thermal ALD of iridium films on the Ir(211) substrate by sequential exposures to [Ir(acac)3] and Si2H6, doses: 10 Pa for 2 s then 100 Pa for 10 s, with 5 s purges, acac: acetylacetonate by a mean-field microkinetic model on RPBE//rev-vdW-DF2 (worse than guessing on published processes) (remark: this model missed its lab check; every site acts as a step edge in the model; the model has no sink for the precursor's carbon, so any that stays limits growth; no growth of Ir, with solid Ir3Si4 favoured; that may be false, as this functional puts deposition too far uphill) -> net GPC (Ir, 100 °C) 0.00 atoms/nm², net GPC (Ir, 200 °C) 0.00 atoms/nm², net GPC (Ir, 300 °C) 0.00 atoms/nm², net GPC (Ir, 400 °C) 0.00 atoms/nm²